crystal & system & theory & remark & ionization potential [eV] \\
\hline
In$_3$GaSe$_3$S & free-standing 2D crystal, both in-plane lattice constants changed by -1.5% & r2SCAN & doubtful & 6.26 \\
SnS$_2$ & free-standing 2D crystal & HSE06 & - & 7.40 \\